Calculated properties

Within r2SCAN meta-GGA, CaMg$_2$F$_6$ [No. 162] is found to have a K of 82 GPa, a modulus of elasticity in shear of 40 GPa and an E-modulus of 103 GPa. NaCaCrF$_6$ [No. 149] was studied in r2SCAN+U, where its K equals 68 GPa, its modulus of elasticity in shear equals 31 GPa and its E-modulus equals 80 GPa. MgRhGa [P4/nmm] was studied in r2SCAN meta-GGA, where its K equals 88 GPa, its modulus of elasticity in shear equals 37 GPa and its E-modulus equals 97 GPa. Within r2SCAN meta-GGA, YPaPt$_2$ [No. 59] is found to have a K of 133 GPa, a modulus of elasticity in shear of 38 GPa and an E-modulus of 105 GPa. B$_6$S [No. 166] was studied in r2SCAN meta-GGA, where its K equals 195 GPa, its modulus of elasticity in shear equals 153 GPa and its E-modulus equals 364 GPa. Within r2SCAN+rVV10, CsPaS$_3$ [No. 194] is found to have a K of 36 GPa, a modulus of elasticity in shear of 14 GPa and an E-modulus of 37 GPa. Within r2SCAN+rVV10, K$_2$NiBr$_3$Cl [No. 71] is found to have a K of 27 GPa, a modulus of elasticity in shear of 11 GPa and an E-modulus of 30 GPa. Within r2SCAN+rVV10, Na$_3$Ag$_4$Te$_4$ [No. 99] is found to have a K of 30 GPa, a modulus of elasticity in shear of 8 GPa and an E-modulus of 23 GPa. Within r2SCAN meta-GGA, Zr3NiSi3 [C2/m] is found to have a K of 159 GPa, a modulus of elasticity in shear of 96 GPa and an E-modulus of 240 GPa. Within DFT (PBEsol), Ba4CaTl2Sb [I4/mcm] is found to have a K of 21 GPa, a modulus of elasticity in shear of 13 GPa and an E-modulus of 32 GPa. SnCaN₂ [R3̄m, #166] was studied in r2SCAN meta-GGA, where its K equals 158 GPa, its modulus of elasticity in shear equals 103 GPa and its E-modulus equals 254 GPa. ordered CsI$_{0.75}$Cl$_{0.25}$ [No. 123] was studied in r2SCAN+rVV10, where its K equals 16 GPa, its modulus of elasticity in shear equals 10 GPa and its E-modulus equals 24 GPa. KH3PO4Cl [P3] was studied in r2SCAN+rVV10, where its K equals 23 GPa, its modulus of elasticity in shear equals 9 GPa and its E-modulus equals 25 GPa. Within r2SCAN meta-GGA, orthorhombic TiNiSi is found to have a K of 187 GPa, a modulus of elasticity in shear of 115 GPa and an E-modulus of 286 GPa. Cs$_2$CdI$_4$ [No. 121] was studied in r2SCAN+rVV10, where its K equals 9 GPa, its modulus of elasticity in shear equals 6 GPa and its E-modulus equals 15 GPa. Within r2SCAN meta-GGA, fcc Ca is found to have a K of 18 GPa, a modulus of elasticity in shear of 9 GPa and an E-modulus of 23 GPa. As measured, Ca (Fm-3m) has a bulk modulus of 17.2 GPa (fcc, 298 K, annealed), a shear modulus of 7.85 GPa (fcc (A1)) and a Young's modulus of 21 GPa (fcc). ScNiGa$_2$ [No. 63] was studied in r2SCAN meta-GGA, where its K equals 119 GPa, its modulus of elasticity in shear equals 69 GPa and its E-modulus equals 174 GPa. Within r2SCAN meta-GGA, elpasolite Cs2NaScF6 [Fm-3m] is found to have a K of 41 GPa, a modulus of elasticity in shear of 22 GPa and an E-modulus of 55 GPa. NaOH [Ama2] was studied in r2SCAN+rVV10, where its K equals 47 GPa, its modulus of elasticity in shear equals 31 GPa and its E-modulus equals 77 GPa. TcAl$_4$ [No. 8] was studied in r2SCAN meta-GGA, where its K equals 135 GPa, its modulus of elasticity in shear equals 80 GPa and its E-modulus equals 201 GPa. Within r2SCAN meta-GGA, beta-TeO$_3$ is found to have a K of 112 GPa, a modulus of elasticity in shear of 116 GPa and an E-modulus of 259 GPa. Within r2SCAN+D3, Ca(OH)$_2$·H$_2$O [No. 6] is found to have a K of 49 GPa, a modulus of elasticity in shear of 24 GPa and an E-modulus of 63 GPa. Ba$_3$Pb$_4$Te$_5$Se$_2$ [No. 166] was studied in r2SCAN+rVV10, where its K equals 42 GPa, its modulus of elasticity in shear equals 24 GPa and its E-modulus equals 60 GPa. KAgF$_4$ [No. 12] was studied in r2SCAN meta-GGA, where its K equals 21 GPa, its modulus of elasticity in shear equals 11 GPa and its E-modulus equals 27 GPa.